We ran PBE+D3(BJ) on the (11-20) rhombohedral As1 Sb1 Sn1 Zn1 surface (space group R3m) (film thickness 10.6 Å) and found that its electron affinity is 4.43 eV. We ran DFT-PBEsol on the (010) surface of CdZnO2 (space group Pmn21) (6.1 Å film) and found that its electron affinity is 5.66 eV. We ran DFT-PBE on the (11-20) trigonal Ag2 Al1 Ga1 O4 surface (space group P-3m1) (film thickness 4.5 Å) and found that its electron affinity is 4.23 eV. We ran DFT-r2SCAN on a sheet of Al4Ga2Se3S3 and found that its electron affinity is 3.82 eV.